DFT results

With PBEsol ΔSCF on r2SCAN+rVV10 geometries, we obtain for a surface Hf atom (bonded to 5 O, and to C of the adsorbate; 1.8 Å below the adsorbate-free surface's top heavy atom) beside intact adsorbed CH2 on hydroxylated (1̄11) surface of monoclinic HfO₂ with 2.3 terminal and 2.3 bridging OH groups per nm² (adsorbed at a surface density of 0.76 × 10¹⁴ per cm²) (remark: its lab check passed, but had no case like this; at best metastable, as a reacted form is lower; a bond of the surface opens; less sure for a transition metal in a compound) a Hf 4f7/2 CLS relative to the substrate component of -0.22 eV.